Computed values

r²SCAN gives K₂LaRuO₆ (Fm3̄m, cubic) a density of states within about 0.2 eV of the Fermi level of 0.483 states/eV per atom.